Calculated properties

ordered Ga$_{0.5}$Al$_{1.5}$O$_{3}$ (R3), shear strain of +2.25% between the [1-100] and [11-20] directions / PBE / energy relative to the unstrained cell: 1.912 meV/atom / shear stress: 3.020 GPa
Mg3SeTe2 (Imm2), +1.5% biaxial strain in the (010) plane / LDA / energy relative to the unstrained cell: 2.500 meV/atom / mean in-plane stress, positive in tension: 0.993 GPa